Crystal, Symmetry, Case, Theory, Result
Ba2HfTe2S2, I4/mmm, -, hybrid DFT (HSE06), electronic dielectric constant 7.32; index of refraction 2.71; linear birefringence 0.038; below-bandgap Fresnel reflectance 0.212; electronic contribution to the polarizability 35.1 Å³ per formula unit
AgMnSnSe4, Imma, at 300 K, DFT (r2SCAN), 50% thermal conductivity accumulation frequency 27 1/cm; 90% thermal conductivity accumulation frequency 78 1/cm
K2Co3V2O8(OH)2, C2/m, -, r2SCAN+U, average phonon frequency of the K atoms 138 1/cm; average phonon frequency of the Co atoms 200 1/cm; average phonon frequency of the V atoms 413 1/cm; average phonon frequency of the O atoms 426 1/cm; average phonon frequency of the H atoms 1692 1/cm
LaNbO6Ti, C2, p-type carriers, HSE06 + spin-orbit coupling, maximum power factor divided by relaxation time at 300 K 9.0 ×10¹⁰ W/(m K² s); maximum power factor divided by relaxation time at 600 K 16 ×10¹⁰ W/(m K² s); maximum power factor divided by relaxation time at 900 K 18 ×10¹⁰ W/(m K² s)